Formula	experimental value	Theory	Formation energy [eV/atom]
zinkosite (zinc sulphate)	formation enthalpy = -978.55 kJ/mol (298 K)	r2SCAN	-1.6